Computed values

HSE06 on r²SCAN geometries predicts that O interstitial at the perfect 60° dislocation in Si (silicon) [Fd-3m, No. 227] (Burgers vector 1/2⟨110⟩, line along ⟨110⟩, glide plane (111), core structure: glide set, with a 5/7 ring and its core atoms paired along the line, one defect per 15.4 Å of line) (remark: not checked against measurements) has an equilibrium charge state q at the dislocation core for EF = E_VBM + Eg/2 of 0.00 e and an equilibrium charge state q in the bulk for EF = E_VBM + Eg/2 of 0.00 e.
DD-PBE0 on r²SCAN geometries predicts that an interstitial Cd atom in amorphous hydrogenated silicon carbonitride, a-SiCN:H, containing 39 at.% H (Fermi level at the middle of the band gap) (remark: not checked against measurements; the glass is a bond-switching model; no lower charge was tried) has a q of the most stable charge state of 0.00 e.
r²SCAN+rVV10 on r²SCAN geometries predicts that an extra Ca atom in amorphous Si3N4 (Fermi level at mid-gap) (remark: not checked against measurements; a learned potential made the glass; no lower charge was tried; the guest binds to a flaw of the glass in some cells) has a q of the most stable charge state of 0.00 e.
r²SCAN+rVV10 on r²SCAN geometries gives an extra Al atom in porous organosilicate glass (SiCOH) with two methyl groups to three Si (Fermi level at mid-gap) (remark: not checked against measurements; the glass is a bond-switching model) a q of the most stable charge state of 1 e.
r²SCAN predicts that Cu_i in amorphous TiSi2O6 (Fermi level at the middle of the band gap) (remark: not checked against measurements; a learned potential made the glass) has a q of the most stable charge state of 1 e.
PBEsol on r²SCAN geometries gives amorphous SiOₓ (x = 1.5) containing one interstitial K atom (Fermi level at the middle of the band gap) (remark: not checked against measurements; the glass is a bond-switching model) a q of the most stable charge state of 1 e.
r²SCAN+rVV10 on r²SCAN geometries gives interstitial Zn in amorphous BN with sp²-hybridized bonding (Fermi level at the middle of the band gap) (remark: not checked against measurements; the glass is a bond-switching model; no lower charge was tried) a q of the most stable charge state of 0.00 e.
r²SCAN+rVV10 on r²SCAN geometries gives an extra Cu atom in amorphous La2O3 (Fermi level at mid-gap) (remark: not checked against measurements; a learned potential made the glass) a q of the most stable charge state of 1 e.
DD-PBE0 on r²SCAN geometries predicts that Li_i in amorphous Nb2O5 (Fermi level at the middle of the band gap) (remark: not checked against measurements; a learned potential made the glass) has a q of the most stable charge state of 1 e.
PBEsol on r²SCAN geometries predicts that amorphous SiOₓ (x = 1.5) containing one interstitial Sn atom (Fermi level at the middle of the band gap) (remark: not checked against measurements; the glass is a bond-switching model; no lower charge was tried; charge or spin leaves the guest in some cells) has a q of the most stable charge state of 0.00 e.
DD-PBE0 on r²SCAN geometries predicts that Li_i in amorphous CaMgSi2O6 (Fermi level at the middle of the band gap) (remark: not checked against measurements; a learned potential made the glass) has a q of the most stable charge state of 1 e.
DD-PBE0 on r²SCAN geometries gives an extra Li atom in amorphous TiO2 (Fermi level at mid-gap) (remark: not checked against measurements; a learned potential made the glass) a q of the most stable charge state of 1 e.
r²SCAN predicts that Cu_i in amorphous SiO2 (Fermi level at the middle of the band gap) (remark: not checked against measurements; a learned potential made the glass) has a q of the most stable charge state of 1 e.
DD-PBE0 on r²SCAN geometries gives an extra Sr atom in organosilicate glass (SiCOH) with CH2 as a quarter of its bridges (Fermi level at mid-gap) (remark: not checked against measurements; the glass is a bond-switching model) a q of the most stable charge state of 2 e.
r²SCAN predicts that an extra Li atom in amorphous sp²-bonded BN (Fermi level at mid-gap) (remark: not checked against measurements; the glass is a bond-switching model) has a q of the most stable charge state of 1 e.
HSE06 on r²SCAN geometries gives Zn_i in amorphous In2O3 (Fermi level at the middle of the band gap) (remark: not checked against measurements; a learned potential made the glass) a q of the most stable charge state of 2 e.
DD-PBE0 on r²SCAN geometries predicts that an extra Mg atom in amorphous In2O3 (Fermi level at mid-gap) (remark: not checked against measurements; a learned potential made the glass) has a q of the most stable charge state of 2 e.
r²SCAN gives Co dissolved interstitially in amorphous silicon nitride SiN:H with 20% H (Fermi level at the middle of the band gap) (remark: not checked against measurements; the glass is a bond-switching model; no lower charge was tried) a q of the most stable charge state of 0.00 e.
HSE06 on r²SCAN geometries predicts that Ga on Si's site at the Si core of the basal 90° Shockley partial in SiC [P63mc] (4H polytype, Burgers vector 1/3⟨1-100⟩, line along ⟨11-20⟩, glide plane (0001), core structure: glide set, with the double-period reconstruction, one defect per 12.3 Å of line) (remark: not checked against measurements) has an equilibrium charge state q at the dislocation core for EF = E_VBM + Eg/2 of -1 e, an equilibrium charge state q in the bulk for EF = E_VBM + Eg/2 of -1 e, an ε(+1/-1) − E_VBM,bulk at the core of 1.32 eV and a charge transition level ε(0/-1) in the bulk, relative to the VBM of 0.17 eV.
r²SCAN+rVV10 on r²SCAN geometries predicts that Al_i in amorphous Sc2O3 (Fermi level at the middle of the band gap) (remark: not checked against measurements; a learned potential made the glass) has a q of the most stable charge state of 3 e.
r²SCAN gives amorphous SiBCN with 8% H and one added Na atom (Fermi level at the middle of the band gap) (remark: not checked against measurements; the glass is a bond-switching model; the guest binds to a flaw of the glass in some cells) a q of the most stable charge state of 1 e.
DD-PBE0 on r²SCAN geometries gives Rh_i in amorphous SiO2 (Fermi level at the middle of the band gap) (remark: not checked against measurements; a learned potential made the glass) a q of the most stable charge state of 1 e.
r²SCAN gives Na_i in amorphous MgSiO3 (Fermi level at the middle of the band gap) (remark: not checked against measurements; a learned potential made the glass) a q of the most stable charge state of 1 e.
HSE06 on r²SCAN geometries predicts that a single Ru impurity atom in fluorosilicate glass (FSG) (SiOF) with 7% F (Fermi level at the middle of the band gap) (remark: not checked against measurements; the glass is a bond-switching model) has a q of the most stable charge state of 1 e.